r²SCAN on r²SCAN+rVV10 geometries run on bare TiN (100) substrate, C atom (in C2H5; bonded to 2 H and C, and to Ti of the surface) of the adsorbed product of the step GaEt3 → GaEt2* + Et*, 0.86 nm⁻² coverage (remark: the product may have lower forms) finished: Bader charge of C (ground state) = -0.31 e, Bader charge of C (with the core hole, counting its charge) = -1.14 e, adsorbate's gain of Bader electrons with the core hole (which overstates the charge transfer) = 0.60
r²SCAN on r²SCAN+rVV10 geometries run on hydroxylated α-Al2O3(1-102) (4.1 terminal OH/nm², 4.1 bridging OH/nm²), C atom (bonded to H, N and C; one of 2 alike) of intact adsorbed pyridine, 0.82 nm⁻² coverage finished: Bader charge of C (ground state) = 0.53 e, Bader charge of C (with the core hole, counting its charge) = -0.68 e, adsorbate's gain of Bader electrons with the core hole (which overstates the charge transfer) = 0.13, range of the initial-state C 1s shifts over the like atoms (highest less lowest) = 0.12 eV
r²SCAN run on an extra C atom in amorphous W36Si14N50, in one cell, at the most stable site, with nearby atoms Si 1.83, W 2.09, W 2.15, W 2.31 Å away (remark: a most stable site has a host atom moved to another place, and a lower one may have been missed; a learned potential made the glass) finished: Bader charge of C = -1.76 e, rough partial volume of C = -5.0 Å³, largest displacement of a host atom (one of N) = 2.26 Å
r²SCAN on r²SCAN+rVV10 geometries run on monoclinic HfO2(-111) hydroxylated to 2.3 bridged and 2.3 terminal OH groups/nm², C atom (in C8H18HfO2; bonded to 3 H and C; one of 6 alike) of the adsorbed product of the step O-H* + O-Hf(OtBu)3* → (O)2Hf(OtBu)2* + tBuOH (earlier: Hf(OtBu)4 binds at O-H and loses OtBu as tBuOH), 0.76 nm⁻² coverage (remark: the product may have lower forms) finished: Bader charge of C (ground state) = -0.05 e, Bader charge of C (with the core hole, counting its charge) = -1.11 e, adsorbate's gain of Bader electrons with the core hole (which overstates the charge transfer) = 0.14, range of the initial-state C 1s shifts over the like atoms (highest less lowest) = 0.26 eV